Calculated properties

Mo substituting for Si at the coincidence interface of tetragonal MoSi2(110) with Ta-terminated WC-type TaN(0001), one antisite atom per 0.71 nm², matched at 4:9 surface cells, rotated by 0.1°, TaN strained by 2.8% and 2.5% by DFT (r2SCAN) (remark: this method missed its lab check; an idealized interface, with no sites tried inside the TaN; the host has moments that may be an artifact; the conductor would break within itself first) => Rice–Wang ΔW per antisite atom segregated to the TaN fracture surface (negative if embrittling) 0.97 eV, change in the work of separation per unit area for an antisite atom on the TaN fracture surface 0.22 J/m2
Ni substituting for Si at the coincidence NiSi2–TiN interface (Si-terminated NiSi2(111), N-terminated TiN(111)), one antisite atom per 0.88 nm², 7:12 coincidence of surface cells, 10.9° rotation, TiN strained by -2.8% and -2.8% by DFT (r2SCAN) (remark: this method missed its lab check; an idealized interface, with no sites tried inside the TiN; the conductor would break within itself first; the fracture surfaces are metastable) => Rice–Wang ΔW per antisite atom segregated to the NiSi2 fracture surface (negative if embrittling) -0.67 eV, change in the work of separation per unit area for an antisite atom on the NiSi2 fracture surface -0.12 J/m2